Computed values

When the sodium interstitial in HfZrO4 (space group #65) (μi = μi(pure element) for every species) is calculated with rev-vdW-DF2 with HSE06 band edges (remark: a lower state may be missing; not checked against measurements), the formation energy with the Fermi level at midgap is 0.39 eV and the ground-state defect charge for EF − EV = Eg/2 is 1 e.
We ran rev-vdW-DF2 with HSE06 band edges on Zr on Sb's site in rhombohedral Sb2Te3 (space group R-3m) (with the pure elements as reservoirs) (remark: an unsure finite-size correction; not checked against measurements) and found that its formation energy with the Fermi level at midgap is -1.76 eV and its ground-state defect charge for EF − EV = Eg/2 is 1 e.